DFT results

Crystal	Symmetry	Case	Method	Remark	Nearest-neighbor Na-N distance (charge state +2) [Å]	off-centre displacement of the Na atom at charge +2 [Å]	Nearest-neighbor Na-N distance (charge state +1) [Å]	off-centre displacement of the Na atom at charge +1 [Å]	Nearest-neighbor Na-N distance (charge state 0) [Å]	off-centre displacement of the Na atom at charge 0 [Å]
boron nitride	F-43m	Na substituting for B	DD-RSH-CAM	this charge state isn't settled	1.92	0.01	1.89	0.08	1.87	0.16